Computed values

Q: What does DD-PBE0 give for wurtzite zinc sulfide in P63mc (+1.5% shear strain between [0001] and [11-20])?
A: The computed band gap is 3.5 eV.
In experiments on unstrained ZnS (2H, P63mc), the band gap is 3.91 eV (2 K, gap at Gamma).

Task: estimate the GGA-PBEsol result for RbKZrF6 in P312.
Answer: bulk modulus 17 GPa

Q: What does GGA-PBEsol give for BaAuAl6 in P4/mmm?
A: The phonon-limited resistivity at 300 K is 16 μΩ cm.

Task: estimate the ωB97X result for AuInS2 in R-3m (+2% uniaxial strain along [0001], other dimensions held).
Answer: computed smallest direct gap 6.258 eV

Q: What does SevenNet-l3i5 (machine-learned potential) give for Rb2BaSrSb2 in P-4m2?
A: The shear modulus (Hill average) is 5.16 GPa, the Young's modulus (Hill average) is 13.99 GPa, the elastic constant C11 is 22.77 GPa, the elastic constant C12 is 15.45 GPa, the elastic constant C13 is 10.61 GPa and the elastic constant C33 is 27.53 GPa.

Task: estimate the PBEsol0+SOC result for CaPbMo2O8 in I-4 (remark: doubtful: it includes the strain energy of another functional's geometry).
Answer: energy of mixing from PbMoO4 and CaMoO4 in the I41/a structure 10.37 meV/atom

Q: What does r²SCAN give for CuSn2 in Fm-3m?
A: The longitudinal speed of sound in a polycrystal is 3.447 km/s, the transverse speed of sound in a polycrystal is 1.307 km/s and the elastic Debye temperature is 157.2 K.

Task: estimate the GGA-PBEsol result for InScZnO4 in R3m.
Answer: volume 13 Å³ per atom